When Cd4Zn3S5Te2 (R3m) (P = 3 GPa) is calculated with HISS, the theoretical energy gap is 0.79 eV.
We ran r2SCAN+rVV10 on ordered Ga0.25Al0.25In0.5As0.5P0.25Sb0.25 (Pm) (remark: doubtful: it includes the strain energy of another functional's geometry) and found that its E_mix (ref. GaAl3As2PSb and GaIn3As2PSb, both Pm) is -5.57 meV/atom.